compound, symmetry, system, method, result
TiNbSi2, #26, -, optB86b-vdW, density of states N(E) averaged over approximately EF ± 0.2 eV 0.571 states/eV per atom
lonsdaleite-type Sn, -, -1% biaxial strain in the (0001) plane, SCAN, density of states N(E) averaged over approximately EF ± 0.2 eV 0.056 states/eV per atom
Ga3NPAs, #156, at 10 GPa, rev-vdW-DF2, density of states N(E) averaged over approximately EF ± 0.2 eV 0.085 states/eV per atom
TaS, #187, -, HSE12, density of states N(E) averaged over approximately EF ± 0.2 eV 0.442 states/eV per atom; mean carrier speed at the Fermi energy 8.792 10⁵ m/s
ordered SrRu2SiAs0.5P0.5, #38, "-3% uniaxial strain along [010], other dimensions held", AM05, density of states N(E) averaged over approximately EF ± 0.2 eV 0.480 states/eV per atom; elastic strain energy 14.77 meV/atom; uniaxial normal stress (compression negative) -9.062 GPa
Ti5Pd, P4/mmm, -, LDA, density of states N(E) averaged over approximately EF ± 0.2 eV 1.306 states/eV per atom
ordered Au2AgZn0.5Cd0.5, #139, +1% uniaxial strain along [110], SCAN+rVV10, density of states N(E) averaged over approximately EF ± 0.2 eV 0.275 states/eV per atom
GaSb3Se4Te2, #160, -, r²SCAN+rVV10, density of states N(E) averaged over approximately EF ± 0.2 eV 0.056 states/eV per atom
CoSi2, I4/mcm, at 1.5 GPa, HSE06, density of states N(E) averaged over approximately EF ± 0.2 eV 0.237 states/eV per atom
epsilon-Ti2N, #136, -1% biaxial strain in the (110) plane, r²SCAN-L, density of states N(E) averaged over approximately EF ± 0.2 eV 0.479 states/eV per atom; elastic strain energy 4.047 meV/atom; mean in-plane stress σ∥ (positive = tensile) -5.036 GPa
Cr2Mn3Al, P4/mmm, -, MVS, density of states N(E) averaged over approximately EF ± 0.2 eV 0.708 states/eV per atom
NbTa2Mo, #225, on the lattice of NbW2Mo, PBEsol, "density of states N(E) averaged over approximately EF ± 0.2 eV 0.987 states/eV per atom; mean carrier speed at the Fermi energy 6.444 10⁵ m/s; isotropically averaged Drude plasma energy 9.067 eV; product of resistivity and electron mean free path, averaged over directions 4.674 10⁻¹⁶ Ω m²"